Computed values

We ran PBEsol+SOC on Co4 Ga5 Rh1(110) surface (P4/mmm) (4.1 Å thin film) and found that its work function Φ is 4.81 eV.
We ran DFT-r2SCAN on V_Sn^{0} in Ge2 Sn1 Yb2 (P4/mbm) (30-atom supercell, elemental reference states) (remark: doubtful) and found that its ΔEf is 0.86 eV.
When Br3 Rb2 Tl1(001) surface (Immm) (21.5 Å thin film) is calculated with DFT (LDA), the ionization energy is 5.12 eV.
When Ir_Pd in Cs2 Pd1 Sb2 (C2/c) (site fraction 1/6) is calculated with DFT-PBEsol, the net μ_spin per cell is 1 Bohr magnetons and the largest local magnetic moment (spin contribution) is 0.457 Bohr magnetons.